Calculated properties

Q: What does DFT-HSE06 give for Y_Al-Va_O in sapphire (aluminium oxide) (charge -1, spin 1/2, about C1 symmetry, nucleus: O with 3 Al at 1.80 to 1.92 Å and 1 Y at 2.27 Å, 2.27 Å from the atom with the most spin)?
A: The p contribution to the site's PAW-sphere spin magnetisation is 0.016 electrons.

Task: estimate the DFT-HSE06 result for F_O-Va_O in α-quartz germanium oxide (charge 0, spin 1/2, about C1 symmetry, nucleus: O with 2 Ge at 1.76 to 1.77 Å, 4.38 Å from the atom with the most spin) (remark: this charge is never the stable one).
Answer: p contribution to the site's PAW-sphere spin magnetisation 0.021 electrons

Task: estimate the DFT-HSE06 result for Ga_Zr-La_Zr in monoclinic zirconium oxide (space group P21/c) (charge -1, spin 1/2, about C1 symmetry, nucleus: O with 1 O at 2.12 Å and 3 Zr at 2.14 to 2.18 Å, with the most spin) (remark: this charge is never the stable one).
Answer: p contribution to the site's PAW-sphere spin magnetisation 0.433 electrons

Q: What does DFT-HSE06 give for C_O-Si_Hf in HfZrO4 (hafnium zirconate) (space group Pc) (polar orthorhombic phase, Hf and Zr in alternate (001) planes, charge -1, spin 1/2, on the O site with 2 Hf and 2 Zr at a mean 2.19 Å, about C1 symmetry, nucleus: O with 1 Si at 1.68 Å and 2 Zr at 2.07 to 2.27 Å, 2.64 Å from the atom with the most spin) (remark: this charge is never the stable one)?
A: The p contribution to the site's PAW-sphere spin magnetisation is 0.022 electrons.

Q: What does DFT-HSE06 give for Al_Hf-F_O in HfO2 (hafnium dioxide) (space group Pca21) (charge +1, spin 1/2, on the O site with 3 Hf at a mean 2.10 Å, about C1 symmetry, nucleus: O with 1 Al at 1.89 Å and 2 Hf at 2.30 to 2.55 Å, with the most spin) (remark: a lower, rearranged state exists; the electron may be partly the host's own)?
A: The p contribution to the site's PAW-sphere spin magnetisation is 0.564 electrons.

Q: What does DFT-HSE06 give for Ca_Al-Mg_Al in 2H-aluminium nitride (charge -1, spin 1/2, about Cs symmetry, nucleus: N with 2 Al at 1.86 Å, 1 Mg at 2.08 Å and 1 Ca at 2.19 Å, with the most spin)?
A: The p contribution to the site's PAW-sphere spin magnetisation is 0.506 electrons.

Q: What does DFT-HSE06 give for N_O-N_O in B1 magnesium monoxide (charge -1, spin 1/2, about D2h symmetry, nucleus: O with 6 Mg at 2.10 to 2.13 Å, 3.01 Å from the atom with the most spin, mean of 2 alike)?
A: The p contribution to the site's PAW-sphere spin magnetisation is 0.016 electrons.

Q: What does DFT-HSE06 give for C on B's site next to C on N's site in h-BN (space group P63/mmc) (at the measured lattice, charge -1, spin 1/2, about C2v symmetry, nucleus: N with 1 C at 1.42 Å and 2 B at 1.44 to 1.46 Å, 1.42 Å from the atom with the most spin, mean of 2 alike)?
A: The p contribution to the site's PAW-sphere spin magnetisation is -0.015 electrons.

Task: estimate the DFT-HSE06 result for Mn on Sn's site in rutile SnO2 (space group P42/mnm) (charge -1, spin 2, about C2h symmetry, nucleus: O with 1 Mn at 1.95 Å and 2 Sn at 2.07 to 2.08 Å, 1.95 Å from the atom with the most spin, mean of 2 alike).
Answer: p contribution to the site's PAW-sphere spin magnetisation -0.024 electrons

Q: What does DFT-HSE06 give for Ga on Si's site next to interstitial Li in alpha-quartz SiO2 (space group P3221) (charge -1, spin 1/2, about C1 symmetry, nucleus: O with 2 Si at 1.60 to 1.61 Å, 3.35 Å from the atom with the most spin) (remark: this charge is never the stable one)?
A: The p contribution to the site's PAW-sphere spin magnetisation is 0.008 electrons.

Task: estimate the DFT-HSE06 result for Li_Zn-Zn_Ga in InGaZnO4 (indium gallium zinc oxide) (space group P2/m) (Ga and Zn ordered in rows, charge +1, spin 3/2, about C1 symmetry, nucleus: O with 1 Ga at 1.91 Å, 1 Li at 1.97 Å and 1 Zn at 2.03 Å, with the most spin).
Answer: p contribution to the site's PAW-sphere spin magnetisation 0.674 electrons

Task: estimate the DFT-HSE06 result for Al_Si-N_O in sinoite (disilicon dinitride oxide) (charge 0, spin 1, about C1 symmetry, nucleus: N with 1 Si at 1.75 Å and 1 Al at 1.88 Å, part of the defect and with the most spin).
Answer: p contribution to the site's PAW-sphere spin magnetisation 1.083 electrons

Task: estimate the DFT-HSE06 result for a Nb_Ga center in hexagonal gallium mononitride (charge 0, spin 1, about C3v symmetry, nucleus: N with 3 Ga at 1.93 Å and 1 Nb at 2.16 Å, 2.16 Å from the atom with the most spin).
Answer: p contribution to the site's PAW-sphere spin magnetisation 0.004 electrons

Q: What does DFT-HSE06 give for Ca_Y-Ge_Y in cubic yttrium(III) oxide (space group Ia-3) (charge +2, spin 1, on the Y site with 6 O at a mean 2.28 Å and the Y site with 6 O at a mean 2.28 Å, about C1 symmetry, nucleus: O with 2 Y at 2.24 to 2.29 Å and 1 Ca at 2.38 Å, with the most spin)?
A: The p contribution to the site's PAW-sphere spin magnetisation is 0.683 electrons.

Q: What does DFT-HSE06 give for an Os_Ti center in tetragonal strontium titanium oxide (space group I4/mcm) (charge +2, spin 1, about C1 symmetry, nucleus: O with 1 Os at 1.87 Å, 1 Ti at 2.15 Å and 2 Sr at 2.72 to 2.73 Å, 1.87 Å from the atom with the most spin, mean of 2 alike) (remark: some of the distortion may be the host's own)?
A: The p contribution to the site's PAW-sphere spin magnetisation is 0.068 electrons.

Q: What does DFT-HSE06 give for Mg_Ga-Sn_Ga in beta-gallia (charge +1, spin 1/2, on the Ga site with 6 O at a mean 2.00 Å and the Ga site with 6 O at a mean 2.00 Å, about C1 symmetry, nucleus: O with 2 Ga at 1.81 to 1.82 Å and 1 Mg at 1.98 Å, 2.89 Å from the atom with the most spin)?
A: The p contribution to the site's PAW-sphere spin magnetisation is 0.025 electrons.